DFT results

WC predicts that tetragonal Ba₃PbCa₄Te₈ (space group #139) (remark: doubtful: it includes the strain energy of another functional's geometry) has an E_mix (ref. BaCaTe₂ and PbCaTe₂, both P4/mmm) of 6.183 meV per atom.